Simulation summary

## F2/Pt(111), clean surface, coverage 0.94 per nm², reacted: split into 2 × F (on Pt), 1 F-F bond opened
RPBE results
closest bonding distance of adsorbate F to surface Pt: 1.98 Å